DFT results

Compound & Case & Theory & Remark & Result \\
\hline
isolated slab with 8 metal-atom layers built from bulk ferroelectric Pca21 HfO$_2$ in the (011) orientation & c as the polar axis, uptake of 3 H$_2$O per surface plus transfer of 1 H⁺ from the positive to the negative surface, cell area 37 Å² & r2SCAN+rVV10 & not checked against measurements & average nearest-neighbour bond length in cation plane 1 starting from the polarisation's positive face 2.106 angstrom; average nearest-neighbour bond length in cation plane 2 starting from the polarisation's positive face 2.140 angstrom; average nearest-neighbour bond length in cation plane 3 starting from the polarisation's positive face 2.130 angstrom; average nearest-neighbour bond length in cation plane 4 starting from the polarisation's positive face 2.132 angstrom; average nearest-neighbour bond length in cation plane 5 starting from the polarisation's positive face 2.131 angstrom; average nearest-neighbour bond length in cation plane 6 starting from the polarisation's positive face 2.131 angstrom \\
isolated slab with 4 metal-atom layers built from bulk ferroelectric Pca21 ZrO$_2$ in the (101) orientation & polar axis: c, adsorbates: none & r2SCAN+rVV10 & not checked against measurements & average nearest-neighbour bond length in cation plane 1 starting from the polarisation's positive face 2.073 angstrom; average nearest-neighbour bond length in cation plane 2 starting from the polarisation's positive face 2.138 angstrom; average nearest-neighbour bond length in cation plane 3 starting from the polarisation's positive face 2.126 angstrom; average nearest-neighbour bond length in cation plane 4 starting from the polarisation's positive face 2.067 angstrom \\
isolated slab with 2 metal-atom layers built from bulk ferroelectric Pca21 Hf$_{0.5}$Zr$_{0.5}$O$_2$ in the (111) orientation & polar axis: c, ordering: alternate Hf and Zr planes, adsorbates: none & r2SCAN+rVV10 & not checked against measurements & average nearest-neighbour bond length in cation plane 1 starting from the polarisation's positive face 2.114 angstrom; average nearest-neighbour bond length in cation plane 2 starting from the polarisation's positive face 2.112 angstrom \\